DFT results

antifluorite distrontium silicide, biaxially strained by +0.8% in the (001) plane | r2SCAN | crystallographic density Dx: 2.999 g/cc | average nearest-neighbor distance ⟨dNN⟩: 3.319 angstrom | d_min(Sr–first shell): 3.319 angstrom | longest Sr–neighbour distance in the first coordination sphere: 3.319 angstrom | ε⊥ (normal to the (001) plane): -0.250 %
AuAl2S3I [Cm] | r2SCAN | crystallographic density Dx: 4.648 g/cc | average nearest-neighbor distance ⟨dNN⟩: 2.316 angstrom | a-axis lattice constant: 12.87 angstrom | b-axis lattice constant: 3.760 angstrom | length of lattice vector c: 7.106 angstrom | β (conventional cell): 99.86 °